Simulation summary

We ran r2SCAN+U+rVV10 shifted to the HSE06 gap on CoHPO$_{3}$·H$_{2}$O [Pca2$_{1}$, #29] and found that its refractive index along the a axis at 589 nm is 1.67, its refractive index n$_{b}$ at 589 nm is 1.65 and its refractive index n$_{c}$ at 589 nm is 1.66. We ran r2SCAN+rVV10 shifted to the HSE06 gap on ReTe$_{2}$ [P$\bar{1}$, #2] and found that its n (λ = 589 nm, E nearly ⊥ ab) is 3.77, its principal refractive index at 589 nm (52° from a) is 4.89 and its real part of the refractive index at 589 nm with the electric field 24° off the b axis is 5.14. When CsNpWO6 [Imma] is calculated with r2SCAN shifted to the HSE06 gap, the refractive index along the a axis at 589 nm is 2.34, the refractive index n$_{b}$ at 589 nm is 2.30 and the refractive index n$_{c}$ at 589 nm is 2.42. When CaFeAmO4 [Cmc21] is calculated with r2SCAN+U shifted to the HSE06 gap, the refractive index along the a axis at 589 nm is 2.16, the refractive index n$_{b}$ at 589 nm is 2.28 and the refractive index n$_{c}$ at 589 nm is 2.24. When ReSbO$_{6}$ [P2$_{1}$/m, #11] is calculated with r2SCAN shifted to the HSE06 gap, the principal refractive index at 589 nm (11° from a) is 2.65, the refractive index n$_{b}$ at 589 nm is 2.71 and the refractive index at 11° from [001] at a wavelength of 589 nm is 2.73. When C$_{8}$H$_{10}$N$_{16}$O$_{5}$ [C2/c, #15] is calculated with r2SCAN+rVV10 shifted to the HSE06 gap, the principal refractive index at 589 nm (23° from a) is 1.79, the refractive index n$_{b}$ at 589 nm is 1.94 and the refractive index at 19° from [001] at a wavelength of 589 nm is 2.34. When Y$_{3}$InS$_{6}$ [Pnnm, #58] is calculated with r2SCAN shifted to the HSE06 gap, the refractive index along the a axis at 589 nm is 2.82, the refractive index n$_{b}$ at 589 nm is 2.95 and the refractive index n$_{c}$ at 589 nm is 2.84. When Li$_{3}$MnTi$_{2}$S$_{6}$ [C2/m, #12] is calculated with r2SCAN shifted to the HSE06 gap, the refractive index n$_{b}$ at 589 nm is 1.75, the n(589 nm, E ⊥ ab) is 2.83 and the refractive index along the a axis at 589 nm is 3.39.